Computed values

| formula | space group | functional | remark | energy of mixing from CdS and MgS in the P63mc structure [meV/atom] |
|---|---|---|---|---|
| CdMg$_{2}$S$_{3}$ | Cmc2$_{1}$ | r²SCAN+rVV10 | doubtful: it includes the strain energy of another functional's geometry | -0.308 |